## ruthenium (0001) surface with adsorbed O from an O2 exposure of 30 × 10⁻⁶ Torr·s at 200 K
kinetic Monte Carlo on the mean of r2SCAN and BEEF-vdW results
θ_O: 0.78 ML

## oxygen on Ir(111), after 50 L of O2 at 280 K
kinetic Monte Carlo on BEEF-vdW (VASP, hop ceiling: 3) results
θ_O: 0.53 ML

## O/Pd(1 ML)/Ru(0001) (3 L O2 dosed at 350 K)
kinetic Monte Carlo on PET-MAD (a learned potential) results
θ_O: 0.47 ML

## O/Pt(1 ML)/Ru(0001) (3 L O2 dosed at 400 K)
kinetic Monte Carlo on the mean of r2SCAN and BEEF-vdW results
θ_O: 0.00 ML

## O/Pd(1 ML)/Pt(111) (3 L O2 dosed at 350 K)
kinetic Monte Carlo on the mean of r2SCAN and BEEF-vdW results
remark: a saddle wasn't confirmed
θ_O: 0.00 ML

## cobalt (0001) surface with adsorbed O from an O2 exposure of 30 × 10⁻⁶ Torr·s at 200 K
kinetic Monte Carlo on BEEF-vdW (VASP) results
θ_O: 0.35 ML

## zirconium (0001) surface with adsorbed O from an O2 exposure of 300 × 10⁻⁶ Torr·s at 600 K
kinetic Monte Carlo on the mean of r2SCAN and BEEF-vdW results
remark: a bulk oxide is more stable
θ_O: 1 ML

## molybdenum (110) surface with adsorbed O from an O2 exposure of 5 × 10⁻⁶ Torr·s at 300 K
kinetic Monte Carlo on BEEF-vdW (VASP) results
θ_O: 0.65 ML